First-principles data

- ordered Sn0.5Si0.5O2 [P2_1/c, #14], pressure: 4 GPa: GGA-PBEsol minimum optical phonon frequency ω_min at the Γ point (imaginary modes negative) 137.8 cm⁻¹, ⟨ε_∞⟩ 4.020, polarization-averaged long-wavelength refractive index 2.005
- ordered Hf0.25Ti0.75Si0.5Ge0.5 [Pm, #6], pressure: 1.5 GPa: GGA-PBEsol a 5.080 Å, unit-cell parameter b 3.686 Å, unit-cell parameter c 6.619 Å, mass density 7.015 g/cm³, average nearest-neighbor distance 2.526 Å, shortest Si–neighbor distance in the first coordination shell 2.468 Å
- K2NiF4-type SnBa2O4, -3% equibiaxial strain in (110): MACE-MPA-0 (machine-learned potential) energy relative to the unstrained structure 21.20 meV/atom, ⟨σ_∥⟩ (tension positive) -6.963 GPa
- ScGe2SbSe5 [P3m1, #156], uniaxial strain ε = +1.5% along [1-100]: rev-vdW-DF2 atomic volume 24 Å³/atom
- TiScLa2O6 [P4/mmm, #123]: SevenNet-l3i5 (machine-learned potential) minimum optical phonon frequency ω_min at the Γ point (imaginary modes negative) -109.0 cm⁻¹
- ordered Ba0.5Ca0.5ReH9 [P-3m1, #164], uniaxial strain ε = +3.6% along [0001]: GGA-PBE direction-averaged hole mass m_h (harmonic mean) 0.676 mₑ, energy relative to the unstrained structure 1.946 meV/atom, σ_uniaxial (tensile > 0) 2.380 GPa
- MoCr2N3 [P-62c, #190]: GGA-PBE (remark: doubtful) mass density 7.479 g/cm³
- Hg2SnSeTe2 [P3m1, #156]: rev-vdW-DF2 mass density 8.501 g/cm³, average nearest-neighbor distance 3.008 Å, a 4.311 Å, unit-cell parameter c 10.37 Å, mean first-shell distance at the Hg site 3.010 Å